Compound	Space group	Functional	Shear modulus [GPa]	Young's modulus [GPa]
TaZr$_{4}$N$_{4}$	#87	DFT-r2SCAN	143	359